{"formula": "α-cristobalite SiO2(101) with 4.9 single silanols per nm²", "case": "reaction O-H* + PO(OMe)3 → O-PO(OMe)2* + MeOH (first ligand exchange), 1.63 nm² cell", "xc": "HSE06-D3(BJ)//r²SCAN+rVV10", "remark": "not checked against measurements", "adsorption energy before reaction (negative if bound) [eV]": -1.23, "reaction energy from separated reactants to separated products [eV]": -0.76, "reaction energy at the most stable site found, from separated reactants to separated products [eV]": -0.85, "energy change from separated reactants to products still adsorbed on the surface [eV]": -1.15, "product desorption energy [eV]": 0.39}
{"formula": "hydrogen-terminated Si(001)-2×1 surface, in-plane strain +1.5% (positive = tensile)", "case": "reaction Ge2H6(g) + H* → GeH3* + GeH4(g) (exchange with a surface group; the molecule's Ge atom gives one of its own H atoms to the leaving group, and takes the surface's) at a surface Si atom, cell cross-section 2.44 nm² parallel to the surface", "xc": "ωB97M-V//r²SCAN+rVV10", "remark": "not checked against measurements", "adsorption energy before reaction (negative if bound) [eV]": -0.51, "reaction energy from separated reactants to separated products [eV]": -0.16, "energy change from separated reactants to products still adsorbed on the surface [eV]": -0.46, "product desorption energy [eV]": 0.29}